Relaxed structures from a DFT study of these cases:
- a Ga dangling bond (backed by three N) with added F near the interface of Si3N4 on GaN(1-100)
- a Ga dangling bond (backed by three N) near the interface of Si3N4 on GaN(1-100)

They can include metastable forms and reference structures, such as a clean host or a free molecule. Learned potentials proposed many of the starting structures, and made any amorphous part.

A periodic cell (FGa80H18N150Si50, net moment 1 μB), relaxed in r2SCAN:
299
Lattice="12.7344 0 0 0 10.3688 0 -0.7444 -0.0573 24.4299" pbc="T T T"
Ga 4.678 2.423 0.447
Ga 10.933 2.442 0.521
Ga 7.781 2.594 0.45
N 4.551 4.467 0.532
N 1.417 9.605 0.618
Ga 1.457 2.527 0.659
N 1.284 4.573 0.699
N 7.684 4.607 0.704
N 10.834 9.689 0.69
N 10.817 4.458 0.751
Ga 1.27 7.686 0.915
Ga 10.83 7.726 0.934
Ga 4.545 7.751 0.934
N 4.732 9.69 0.856
Ga 7.71 7.717 0.956
N 7.765 9.656 0.974
N 12.531 1.917 1.547
N 9.332 1.952 1.542
Ga 12.528 10.332 1.514
N 3.091 1.927 1.593
N 6.249 1.994 1.577
Ga 2.945 5.135 1.573
Ga 3.025 10.336 1.634
Ga 9.349 0.016 1.735
Ga 6.096 5.127 1.689
Ga 9.27 5.138 1.744
Ga 12.431 5.142 1.691
Ga 6.219 0.059 1.788
N 2.906 7.085 1.76
N 6.101 7.063 1.829
N 9.274 7.077 1.875
N 12.409 7.099 1.852
Ga 12.506 2.545 3.421
Ga 3.014 2.563 3.433
Ga 6.182 2.58 3.449
Ga 9.334 2.561 3.445
N 2.967 4.515 3.434
N 12.508 9.705 3.412
N 6.119 4.517 3.518
N 12.474 4.494 3.502
N 2.975 9.689 3.47
N 9.295 4.499 3.552
Ga 2.929 7.728 3.58
Ga 12.468 7.749 3.626
Ga 6.136 7.755 3.601
Ga 9.304 7.758 3.64
N 6.167 9.717 3.58
N 9.346 9.72 3.55
N 1.39 1.905 4.315
Ga 1.36 10.341 4.346
Ga 4.55 -0.003 4.416
N 4.588 1.942 4.396
N 7.754 1.939 4.415
N 10.93 1.932 4.393
Ga 1.36 5.115 4.396
Ga 4.52 5.157 4.432
Ga 10.953 10.353 4.421
Ga 7.758 -0.008 4.473
Ga 10.901 5.145 4.467
Ga 7.71 5.162 4.467
N 1.349 7.086 4.508
N 4.533 7.108 4.483
N 7.707 7.112 4.528
N 10.885 7.1 4.529
Ga 1.331 2.442 6.191
N 1.323 4.354 6.166
N 1.333 9.782 6.208
Ga 4.588 2.528 6.253
Ga 7.752 2.581 6.272
Ga 10.925 2.57 6.263
N 4.54 4.517 6.28
N 7.712 4.525 6.296
N 10.908 4.515 6.3
Ga 1.303 7.821 6.298
Ga 4.647 7.818 6.261
Ga 7.729 7.755 6.344
Ga 10.866 7.758 6.337
N 7.75 9.71 6.287
N 10.924 9.711 6.256
N 4.576 9.777 6.251
Ga 6.167 0.008 7.181
Ga 9.345 -0.017 7.18
N 2.967 1.942 7.191
N 9.337 1.935 7.2
N 12.501 1.905 7.205
N 6.165 1.956 7.224
Ga 2.902 4.687 7.24
Ga 9.313 5.147 7.231
Ga -0.182 5.155 7.185
Ga 6.131 5.164 7.237
N 6.139 7.115 7.247
N 12.446 7.137 7.197
N 3.019 7.716 7.191
Ga 2.943 10.33 7.185
Ga 12.5 10.336 7.204
N 9.29 7.098 7.255
F 1.806 6.067 7.842
N -0.2 4.497 9.031
Ga -0.243 7.72 9.048
N -0.188 9.679 9.035
N 6.156 9.719 8.981
N 9.344 9.685 8.988
Ga 2.994 2.471 9.109
Ga -0.195 2.551 9.056
Ga 6.173 2.6 9.085
Ga 9.348 2.559 9.059
N 3.035 4.387 9.147
N 6.156 4.542 9.07
N 9.297 4.505 9.069
Ga 9.284 7.73 9.086
Ga 2.936 7.841 9.113
Ga 6.126 7.765 9.082
N 2.957 9.8 9.063
Ga 4.593 0.03 9.906
Ga 7.76 -0.016 9.884
Ga 10.922 5.097 9.95
Ga 1.409 5.15 9.947
N 10.887 7.049 9.947
Ga 10.933 10.293 9.92
N 1.389 1.9 10.023
N 7.768 1.947 10.008
N 10.947 1.88 9.976
Ga 4.585 5.155 10.033
N 1.348 7.135 10.01
N 4.518 7.119 9.981
N 7.689 7.111 10.046
Ga 1.366 10.33 10.033
N 4.599 1.967 10.051
Ga 7.72 5.161 10.053
N 7.758 9.687 11.65
N 10.948 9.59 11.7
N 4.619 9.765 11.669
Ga 10.976 2.464 11.833
N 10.904 4.405 11.757
N 1.407 4.484 11.792
Ga 10.832 7.648 11.769
Ga 1.283 7.753 11.798
Ga 4.486 7.809 11.797
Ga 1.453 2.542 11.853
Ga 7.804 2.6 11.872
Ga 4.577 2.679 11.902
N 4.619 4.626 11.907
N 7.664 4.551 11.913
Ga 7.65 7.764 11.906
N 1.426 9.705 11.892
Ga 6.228 0.051 12.561
Ga 9.361 10.15 12.63
N 6.184 1.973 12.673
Ga -0.233 4.972 12.714
N -0.315 6.969 12.658
N 2.856 7.109 12.728
Ga 3.137 -0.029 12.784
N 9.386 1.739 12.799
N -0.1 1.858 12.766
Ga 9.338 4.965 12.793
Ga 2.94 5.175 12.776
N 9.271 6.948 12.778
Ga -0.236 10.256 12.776
N 6.003 7.371 12.948
N 3.036 1.935 12.988
Ga 6.128 5.304 13.058
H 6.184 2.147 13.681
Si 2.67 7.993 14.248
N 3.838 9.182 14.171
N 8.963 9.209 14.217
H 11.948 9.895 14.158
Si -0.306 7.429 14.322
N 9.297 3.89 14.377
N -0.314 4.05 14.356
N 3.163 4.354 14.428
Si 5.451 8.565 14.373
N 6.369 9.98 14.387
Si 9.581 2.199 14.518
Si -0.108 2.391 14.47
Si 9.277 7.552 14.456
N 1.054 8.457 14.631
Si 2.911 2.667 14.657
N 6.023 5.001 15.005
N 10.876 7.527 14.99
N 11.165 1.789 15.143
Si 7.876 10.051 15.196
N 1.399 2.15 15.402
N 0.284 6.291 15.434
Si 4.476 4.427 15.532
N 8.424 6.331 15.504
H 11.17 0.871 15.572
N 8.578 1.24 15.635
N 2.874 7.148 15.703
N 4.275 2.654 15.809
N 5.573 7.579 15.766
Si 9.178 4.691 15.861
Si -0.362 4.827 15.857
Si 6.763 6.314 16.044
H 10.927 7.299 15.976
Si 1.273 7.443 16.106
H 7.324 3.524 16.453
N 10.775 4.854 16.521
N 7.69 9.052 16.556
Si 4.193 7.117 16.702
H 6.713 8.813 16.7
N 2.227 0.11 16.898
N 8.246 3.57 16.888
N 4.262 5.373 16.994
Si 1.616 1.757 17.144
H 1.587 4.865 17.117
N 0.645 4.505 17.239
Si 8.646 1.894 17.303
Si 4.424 2.24 17.473
N 0.795 8.02 17.581
H 9.907 9.776 17.583
N 6.611 6.259 17.906
Si 1.036 9.722 17.854
N 12.042 9.95 17.941
N 4.784 0.598 18.03
Si 8.534 9.473 17.956
N 2.848 2.519 18.144
Si 10.86 5.347 18.128
N 3.842 8.1 18.089
Si 3.428 9.844 18.104
N 5.622 3.29 18.239
N 7.74 0.674 18.314
N 0.232 2.005 18.274
N 10.098 2.123 18.28
Si 5.371 5.091 18.256
N 10.9 7.042 18.303
Si 12.078 8.215 18.472
Si 11.497 1.051 18.707
Si 0.368 3.706 18.729
H 2.32 6.203 18.864
Si 6.209 0.276 19.031
N 9.329 5.137 18.979
N 8.461 8.084 18.971
N 11.575 4.23 19.248
N 2.085 9.852 19.242
Si 6.86 7.511 19.278
Si 9.961 3.526 19.415
Si 9.535 6.845 19.393
Si 3.412 6.999 19.417
N 6.043 9.006 19.413
N 4.749 5.847 19.711
Si 5.797 2.773 19.907
Si 2.759 2.885 19.864
N 1.569 4.17 19.918
H 7.509 4.356 19.892
N -0.153 8.362 20.082
H 5.32 8.929 20.125
N 11.035 0.45 20.36
N 6.015 1.177 20.511
N 4.314 3.264 20.507
Si 1.478 8.93 20.52
N 6.96 3.842 20.586
N 2.817 7.834 20.818
N 9.45 2.834 20.935
N 2.111 1.813 21.007
H 12.064 3.36 20.964
N 9.977 6.888 21.012
N 6.878 7.214 21.001
Si 4.769 4.798 21.116
H 10.69 6.182 21.218
Si 11.864 9.502 21.169
H 7.027 6.258 21.286
H 2.766 1.139 21.378
N -0.64 2.528 21.541
Si 1.739 4.979 21.466
Si 10.614 1.706 21.553
N 0.686 9.783 21.807
Si 8.022 3.235 21.878
N 3.339 5.208 21.883
Si 0.949 2.319 22.152
Si 5.883 1.01 22.296
N 1.147 6.391 22.357
Si 9.778 7.826 22.39
Si 6.928 8.263 22.436
H 11.549 3.894 22.479
Si 2.609 7.451 22.506
N 10.975 9.057 22.539
N 8.506 9.031 22.637
N 1.201 3.917 22.663
N 5.57 4.844 22.69
N 5.731 9.584 22.664
N 7.114 2.103 22.906
N 8.437 4.607 22.857
N 11.438 4.842 22.862
N 2.677 9.182 23.111
N 10.132 1.321 23.193
N 4.424 1.255 23.302
Si 0.317 5.196 23.428
Si 4.063 5.289 23.435
Si 9.823 10.021 23.384
Si 1.203 10.077 23.384
Si 6.982 5.333 23.526
Si 4.176 9.921 23.53
N 1.008 1.386 23.563
Si 9.94 5.158 23.581
N 6.886 7.03 23.644
N 9.886 6.821 23.736
N 3.731 6.922 23.685
H 0.011 6.804 24.095
H 6.966 9.858 24.418

A periodic cell (FGa80H18N150Si50, net moment 1 μB), relaxed in r2SCAN:
299
Lattice="12.7344 0 0 0 10.3688 0 -0.7444 -0.0573 24.4299" pbc="T T T"
Ga 4.683 2.421 0.447
Ga 7.786 2.591 0.448
Ga 10.938 2.445 0.524
N 4.554 4.466 0.531
N 1.419 9.607 0.618
Ga 1.462 2.531 0.658
N 1.287 4.576 0.7
N 7.692 4.606 0.701
N 10.839 9.692 0.689
N 10.825 4.461 0.755
Ga 1.275 7.688 0.913
Ga 4.55 7.75 0.936
Ga 10.829 7.729 0.925
N 4.734 9.69 0.858
Ga 7.708 7.715 0.966
N 7.771 9.653 0.976
N 9.339 1.953 1.542
Ga 12.533 10.339 1.512
N 3.091 1.929 1.593
N 12.538 1.925 1.555
N 6.256 1.987 1.57
Ga 2.949 5.136 1.573
Ga 3.029 10.337 1.635
Ga 9.355 0.016 1.736
Ga 6.104 5.127 1.683
Ga 9.275 5.138 1.744
Ga 12.439 5.145 1.698
Ga 6.224 0.052 1.792
N 2.91 7.085 1.761
N 6.098 7.061 1.842
N 12.406 7.102 1.839
N 9.28 7.077 1.875
Ga 3.027 2.564 3.433
Ga 6.19 2.575 3.441
Ga 9.339 2.561 3.445
Ga 12.513 2.551 3.429
N 2.966 4.516 3.435
N 12.519 9.724 3.413
N 6.136 4.512 3.5
N 12.492 4.5 3.522
N 2.972 9.69 3.47
N 9.309 4.499 3.552
Ga 2.937 7.729 3.58
Ga 6.13 7.738 3.627
Ga 9.309 7.758 3.64
Ga 12.46 7.767 3.6
N 6.179 9.699 3.579
N 9.358 9.72 3.55
Ga 1.371 -0.002 4.353
N 1.398 1.945 4.354
N 4.598 1.904 4.359
N 7.761 1.939 4.412
N 10.937 1.933 4.396
Ga 1.377 5.143 4.405
Ga 4.537 5.131 4.426
Ga 4.562 10.342 4.41
Ga 10.961 10.354 4.425
Ga 7.766 -0.008 4.469
Ga 7.718 5.156 4.468
Ga 10.908 5.151 4.466
N 1.332 7.099 4.466
N 4.517 7.095 4.523
N 7.721 7.106 4.524
N 10.898 7.107 4.533
Ga 1.367 2.517 6.226
Ga 4.623 2.456 6.221
N 4.605 4.369 6.19
Ga 1.241 7.809 6.24
N 1.334 9.773 6.205
Ga 7.755 2.582 6.273
Ga 10.928 2.569 6.261
N 1.389 4.508 6.264
N 7.721 4.525 6.296
N 10.916 4.514 6.3
Ga 10.889 7.746 6.346
Ga 4.588 7.83 6.317
Ga 7.755 7.768 6.333
N 7.776 9.717 6.279
N 10.949 9.705 6.265
N 4.582 9.788 6.253
Ga -0.217 -0.014 7.205
Ga 6.185 -0.012 7.181
Ga 9.358 -0.016 7.181
N -0.21 1.934 7.201
N 2.975 1.938 7.189
N 6.189 1.928 7.228
N 9.35 1.935 7.201
Ga 3.024 4.694 7.243
Ga -0.215 5.139 7.21
Ga 9.306 5.148 7.232
Ga 6.101 5.182 7.212
N 12.487 7.092 7.221
N 6.184 7.162 7.22
N 2.857 7.727 7.186
Ga 2.951 10.327 7.184
N 9.316 7.098 7.255
F 4.086 6.099 7.851
N -0.227 4.493 9.041
Ga -0.241 7.722 9.049
N -0.189 9.676 9.03
N 6.156 9.72 8.987
N 9.341 9.686 8.989
Ga -0.206 2.544 9.066
Ga 2.966 2.465 9.106
Ga 6.162 2.608 9.073
Ga 9.339 2.559 9.059
N 2.927 4.378 9.146
N 6.129 4.548 9.059
N 9.283 4.506 9.07
Ga 9.281 7.73 9.085
Ga 2.96 7.84 9.108
Ga 6.129 7.763 9.079
N 2.959 9.8 9.064
Ga 4.595 0.038 9.906
Ga 7.755 -0.013 9.886
N 1.363 7.084 9.943
N 10.89 7.051 9.945
Ga 10.928 10.29 9.921
N 1.37 1.886 10.031
N 10.938 1.876 9.978
N 4.581 1.981 10.039
N 7.758 1.951 10.007
Ga 1.363 5.112 9.98
Ga 10.896 5.1 9.96
Ga 4.539 5.187 10
Ga 7.692 5.159 10.046
N 7.693 7.11 10.048
N 4.529 7.163 10.042
Ga 1.367 10.322 10.031
N 10.943 9.588 11.699
N 7.753 9.692 11.653
N 4.62 9.791 11.676
Ga 10.969 2.457 11.837
N 10.893 4.4 11.761
N 1.39 4.474 11.81
Ga 10.827 7.647 11.769
Ga 1.294 7.723 11.761
Ga 4.493 7.836 11.824
Ga 1.445 2.531 11.862
Ga 7.796 2.604 11.869
Ga 4.569 2.688 11.89
N 4.602 4.632 11.889
N 7.653 4.556 11.91
Ga 7.645 7.767 11.905
N 1.423 9.68 11.88
Ga 6.227 0.064 12.569
N -0.309 6.963 12.642
Ga 9.356 10.15 12.632
N 6.176 1.985 12.672
Ga -0.249 4.965 12.725
N 2.85 7.107 12.724
Ga 3.135 -0.027 12.785
N 9.379 1.738 12.8
N -0.107 1.846 12.77
Ga 9.324 4.965 12.794
Ga 2.938 5.173 12.775
N 9.267 6.948 12.775
Ga -0.237 10.242 12.772
N 3.028 1.935 12.989
Ga 6.114 5.308 13.049
N 6.009 7.379 12.964
H 6.174 2.167 13.678
Si 2.664 7.991 14.244
N 3.837 9.175 14.166
N 8.962 9.209 14.222
H 11.944 9.887 14.154
Si -0.302 7.425 14.309
N 9.292 3.889 14.378
N -0.323 4.04 14.361
N 3.158 4.354 14.428
Si 5.453 8.567 14.379
N 6.366 9.985 14.394
Si 9.575 2.198 14.52
Si -0.114 2.381 14.474
Si 9.275 7.551 14.453
N 1.05 8.457 14.628
Si 2.906 2.667 14.657
N 6.017 5.003 15
N 10.879 7.518 14.975
N 11.159 1.781 15.145
Si 7.874 10.051 15.2
N 1.396 2.148 15.405
N 0.286 6.285 15.422
Si 4.473 4.427 15.531
N 8.422 6.331 15.503
H 11.159 0.862 15.572
N 8.574 1.24 15.638
N 2.871 7.148 15.7
N 4.271 2.654 15.809
N 5.571 7.581 15.771
Si 9.176 4.691 15.862
Si -0.364 4.825 15.857
Si 6.76 6.314 16.042
H 10.933 7.293 15.962
Si 1.269 7.441 16.102
H 7.323 3.524 16.456
N 10.774 4.855 16.521
N 7.688 9.052 16.559
Si 4.189 7.116 16.701
H 6.712 8.811 16.704
N 2.226 0.108 16.897
N 8.245 3.571 16.89
N 4.259 5.373 16.995
Si 1.615 1.755 17.145
H 1.586 4.866 17.115
N 0.644 4.509 17.24
Si 8.644 1.894 17.305
Si 4.423 2.239 17.472
N 0.791 8.018 17.577
H 9.905 9.775 17.586
N 6.611 6.257 17.905
Si 1.036 9.719 17.852
N 12.042 9.951 17.94
N 4.783 0.597 18.029
Si 8.532 9.473 17.959
N 2.848 2.518 18.144
Si 10.859 5.348 18.129
N 3.839 8.099 18.088
Si 3.427 9.842 18.104
N 5.621 3.289 18.238
N 7.739 0.673 18.317
N 0.232 2.006 18.274
N 10.098 2.123 18.281
Si 5.37 5.091 18.255
N 10.897 7.043 18.302
Si 12.076 8.215 18.471
Si 11.497 1.052 18.707
Si 0.368 3.707 18.729
H 2.32 6.201 18.868
Si 6.207 0.275 19.032
N 9.329 5.137 18.98
N 8.459 8.083 18.973
N 11.575 4.231 19.247
N 2.083 9.85 19.24
Si 6.857 7.509 19.28
Si 9.961 3.526 19.415
Si 9.533 6.845 19.393
Si 3.413 6.999 19.418
N 6.039 9.005 19.415
N 4.752 5.849 19.711
Si 5.797 2.772 19.906
Si 2.76 2.885 19.864
N 1.569 4.169 19.919
H 7.51 4.355 19.891
N -0.153 8.362 20.081
H 5.32 8.93 20.13
N 11.038 0.452 20.361
N 6.013 1.176 20.511
N 4.315 3.265 20.507
Si 1.478 8.929 20.519
N 6.961 3.841 20.585
N 2.819 7.836 20.819
N 9.452 2.834 20.935
N 2.113 1.813 21.007
H 12.067 3.361 20.961
N 9.978 6.889 21.01
N 6.879 7.215 21.005
Si 4.772 4.799 21.116
H 10.691 6.183 21.216
Si 11.866 9.503 21.168
H 7.025 6.257 21.29
H 2.771 1.142 21.382
N -0.638 2.531 21.541
Si 1.742 4.98 21.467
Si 10.618 1.707 21.553
N 0.688 9.782 21.807
Si 8.024 3.235 21.877
N 3.342 5.21 21.883
Si 0.951 2.32 22.152
Si 5.883 1.01 22.296
N 1.149 6.391 22.356
Si 9.778 7.828 22.387
Si 6.929 8.263 22.44
H 11.553 3.895 22.478
Si 2.612 7.452 22.507
N 10.976 9.058 22.537
N 8.507 9.033 22.639
N 1.205 3.918 22.665
N 5.574 4.846 22.69
N 5.733 9.584 22.667
N 7.117 2.102 22.905
N 8.442 4.606 22.856
N 11.442 4.842 22.862
N 2.679 9.182 23.113
N 10.137 1.323 23.194
N 4.423 1.255 23.3
Si 0.32 5.197 23.428
Si 4.066 5.29 23.435
Si 9.826 10.023 23.383
Si 1.204 10.078 23.384
Si 6.987 5.334 23.526
Si 4.178 9.921 23.531
N 1.007 1.387 23.563
Si 9.944 5.158 23.581
N 9.885 6.82 23.731
N 3.734 6.922 23.686
N 6.886 7.031 23.651
H 0.019 6.807 24.092
H 6.973 9.855 24.421

A periodic cell (FGa80H18N150Si50, charge -1), relaxed in r2SCAN:
299
Lattice="12.7344 0 0 0 10.3688 0 -0.7444 -0.0573 24.4299" pbc="T T T"
Ga 4.685 2.421 0.448
Ga 10.94 2.441 0.527
Ga 7.786 2.588 0.453
N 4.557 4.467 0.526
N 1.421 9.603 0.604
Ga 1.464 2.527 0.662
N 10.825 4.457 0.749
N 1.289 4.572 0.698
N 7.691 4.602 0.695
N 10.836 9.687 0.682
N 4.742 9.686 0.845
Ga 1.273 7.685 0.913
Ga 4.553 7.746 0.929
Ga 10.833 7.724 0.933
Ga 7.713 7.713 0.957
N 7.77 9.651 0.974
N 9.339 1.946 1.538
N 12.539 1.918 1.546
Ga 12.533 10.331 1.511
N 3.098 1.928 1.588
N 6.254 1.986 1.573
Ga 2.949 5.133 1.581
Ga 3.038 10.336 1.627
Ga 9.355 0.009 1.738
Ga 6.104 5.122 1.688
Ga 9.275 5.132 1.744
Ga 12.44 5.143 1.701
N 2.912 7.083 1.742
Ga 6.222 0.05 1.796
N 6.106 7.058 1.826
N 12.412 7.1 1.844
N 9.277 7.071 1.869
Ga 9.339 2.549 3.448
Ga 12.516 2.544 3.431
Ga 3.027 2.562 3.439
N 2.974 4.513 3.436
N 2.984 9.693 3.445
N 12.517 9.714 3.393
Ga 6.181 2.563 3.457
N 6.13 4.501 3.504
N 9.301 4.488 3.544
N 12.484 4.491 3.511
N 9.354 9.709 3.548
Ga 2.934 7.731 3.57
Ga 6.133 7.746 3.612
Ga 9.307 7.747 3.643
Ga 12.48 7.757 3.623
N 6.17 9.707 3.582
Ga 1.376 0.002 4.33
N 1.4 1.952 4.335
N 4.592 1.917 4.4
N 7.76 1.925 4.409
N 10.935 1.913 4.384
Ga 1.37 5.132 4.413
Ga 4.537 5.148 4.431
Ga 4.547 10.334 4.442
Ga 10.967 10.333 4.426
Ga 7.715 5.146 4.465
Ga 10.905 5.136 4.466
N 1.352 7.087 4.467
N 4.533 7.1 4.47
N 7.711 7.097 4.522
N 10.892 7.09 4.514
Ga 7.763 10.346 4.475
N 1.374 9.755 6.119
Ga 1.386 2.534 6.228
N 1.379 4.483 6.249
Ga 4.576 2.548 6.259
Ga 10.931 2.533 6.258
Ga 7.749 2.557 6.274
N 4.571 4.488 6.257
N 7.723 4.503 6.289
N 10.893 4.472 6.285
Ga 1.368 7.726 6.318
Ga 4.556 7.728 6.307
Ga 7.722 7.745 6.342
Ga 10.895 7.716 6.338
N 4.547 9.692 6.264
N 7.753 9.698 6.284
N 10.949 9.682 6.26
N -0.202 1.908 7.183
N 2.977 1.925 7.18
N 6.159 1.928 7.214
N 9.341 1.911 7.2
Ga 2.979 5.114 7.196
Ga 9.311 5.136 7.224
Ga 12.506 5.099 7.191
Ga 6.137 5.155 7.219
N 3.025 7.023 7.177
N 12.444 7.012 7.183
N 6.142 7.107 7.243
N 9.293 7.087 7.246
Ga -0.182 10.311 7.196
Ga 2.938 10.327 7.182
Ga 6.144 10.342 7.171
Ga 9.357 10.325 7.181
F 1.374 8.526 8.094
Ga 2.986 2.561 9.036
N -0.216 4.459 9.035
Ga -0.219 7.732 9.025
Ga 2.936 7.753 9.021
N 6.166 9.722 8.983
N 9.325 9.678 8.992
Ga -0.2 2.512 9.052
Ga 6.166 2.601 9.067
Ga 9.337 2.561 9.052
N 2.985 4.506 9.054
N 6.146 4.54 9.059
N 9.289 4.505 9.065
Ga 9.29 7.724 9.08
Ga 6.127 7.768 9.075
N 3.054 9.778 9.061
N 12.45 9.753 9.086
Ga 7.753 -0.017 9.88
Ga 4.609 0.063 9.901
Ga 10.916 5.097 9.945
N 10.887 7.045 9.944
Ga 10.883 10.32 9.946
N 1.416 1.903 9.996
N 7.757 1.948 10.005
N 10.921 1.902 9.987
N 4.573 2.016 10.027
Ga 1.375 5.104 9.971
Ga 4.567 5.175 10.009
Ga 7.708 5.164 10.041
N 1.349 7.024 10.012
N 4.537 7.123 9.984
N 7.692 7.111 10.044
Ga 1.397 10.31 9.976
N 10.928 9.589 11.719
N 7.756 9.693 11.655
N 4.633 9.784 11.668
Ga 1.456 2.512 11.835
Ga 10.968 2.471 11.833
N 1.406 4.449 11.803
N 10.898 4.411 11.761
Ga 10.833 7.646 11.757
Ga 1.296 7.719 11.761
Ga 4.487 7.823 11.774
Ga 7.796 2.604 11.861
Ga 4.57 2.684 11.88
N 4.608 4.628 11.889
N 7.658 4.556 11.908
Ga 7.648 7.767 11.896
N 1.432 9.684 11.859
Ga 6.229 0.061 12.564
Ga 9.352 10.15 12.642
N 6.176 1.982 12.666
Ga -0.234 4.965 12.71
N -0.312 6.962 12.653
N 2.863 7.104 12.724
Ga -0.23 10.242 12.746
N 9.376 1.742 12.801
N -0.103 1.848 12.754
Ga 9.331 4.971 12.788
Ga 2.939 5.17 12.765
N 9.267 6.951 12.779
Ga 3.135 10.33 12.764
N 6 7.378 12.944
N 3.037 1.926 12.983
Ga 6.118 5.311 13.038
H 6.172 2.165 13.671
H 11.988 9.9 14.148
Si 2.67 7.989 14.237
N 3.836 9.18 14.166
N 8.96 9.21 14.233
Si -0.303 7.425 14.311
N 9.294 3.893 14.377
N -0.316 4.041 14.353
N 3.164 4.349 14.421
Si 5.449 8.563 14.361
N 6.364 9.982 14.391
Si 9.576 2.201 14.514
Si -0.11 2.38 14.457
Si 9.279 7.553 14.451
Si 2.912 2.661 14.643
N 1.056 8.45 14.63
N 6.022 5.001 14.995
N 10.879 7.526 14.983
N 11.162 1.783 15.135
Si 7.867 10.051 15.201
N 1.4 2.146 15.396
N 0.282 6.286 15.43
H 11.163 0.854 15.542
Si 4.477 4.424 15.522
N 8.426 6.333 15.507
N 8.573 1.242 15.637
N 2.875 7.143 15.696
N 4.276 2.651 15.804
Si -0.361 4.821 15.85
N 5.574 7.579 15.759
Si 9.178 4.693 15.86
Si 6.762 6.313 16.034
H 10.932 7.303 15.97
Si 1.274 7.439 16.097
H 7.327 3.525 16.458
N 10.777 4.851 16.519
N 7.677 9.058 16.565
Si 4.194 7.115 16.692
H 6.701 8.815 16.706
N 2.231 0.109 16.894
N 8.249 3.573 16.892
N 4.265 5.371 16.989
Si 1.618 1.756 17.135
H 1.588 4.863 17.109
N 0.647 4.502 17.234
Si 8.648 1.895 17.301
Si 4.426 2.239 17.466
N 0.799 8.018 17.575
H 9.905 9.774 17.576
Si 1.041 9.719 17.847
N 6.612 6.259 17.902
N 12.046 9.949 17.937
N 4.787 0.597 18.025
Si 8.533 9.475 17.956
N 2.851 2.517 18.14
Si 10.864 5.346 18.124
N 3.846 8.098 18.083
Si 3.432 9.842 18.098
N 5.625 3.288 18.233
N 7.745 0.677 18.318
N 0.237 2.003 18.271
N 10.104 2.123 18.277
Si 5.372 5.09 18.25
N 10.904 7.04 18.301
Si 12.084 8.213 18.467
Si 11.502 1.05 18.702
Si 0.373 3.705 18.725
H 2.323 6.202 18.858
Si 6.212 0.276 19.027
N 9.335 5.137 18.978
N 8.466 8.083 18.969
N 11.58 4.229 19.244
N 2.088 9.85 19.236
Si 6.864 7.509 19.272
Si 9.966 3.524 19.411
Si 9.54 6.844 19.391
Si 3.416 6.998 19.411
N 6.047 9.006 19.408
N 4.75 5.844 19.707
Si 5.803 2.772 19.901
Si 2.763 2.885 19.86
N 1.573 4.171 19.914
H 7.516 4.354 19.887
N -0.148 8.361 20.077
H 5.332 8.93 20.128
N 11.04 0.449 20.355
N 6.017 1.175 20.506
N 4.319 3.261 20.5
Si 1.483 8.93 20.516
N 6.967 3.838 20.58
N 2.822 7.833 20.812
N 9.455 2.832 20.93
N 2.118 1.816 21.008
H 12.068 3.363 20.962
N 9.981 6.886 21.009
N 6.88 7.213 20.996
Si 4.771 4.795 21.113
H 10.689 6.176 21.218
Si 11.869 9.5 21.165
H 7.018 6.255 21.282
H 2.784 1.16 21.394
Si 10.62 1.704 21.549
N -0.634 2.527 21.533
Si 1.742 4.981 21.466
N 0.69 9.783 21.802
Si 8.028 3.233 21.875
N 3.343 5.198 21.882
Si 0.953 2.322 22.151
Si 5.888 1.01 22.292
N 1.156 6.395 22.354
Si 9.781 7.824 22.387
Si 6.933 8.261 22.433
H 11.555 3.899 22.477
Si 2.616 7.457 22.504
N 10.978 9.055 22.533
N 8.51 9.03 22.629
N 1.198 3.921 22.66
N 5.577 4.845 22.683
N 5.737 9.583 22.657
N 7.12 2.101 22.901
N 8.444 4.605 22.851
N 11.443 4.846 22.857
N 2.684 9.187 23.1
N 10.138 1.319 23.187
N 4.429 1.255 23.294
Si 0.32 5.203 23.432
Si 4.069 5.289 23.432
Si 9.828 10.02 23.381
Si 1.208 10.079 23.38
Si 6.989 5.33 23.522
Si 4.184 9.921 23.525
N 1.012 1.388 23.559
Si 9.946 5.156 23.581
N 6.892 7.028 23.64
N 9.888 6.819 23.732
N 3.745 6.925 23.672
H 0.004 6.791 24.094
H 6.97 9.857 24.42
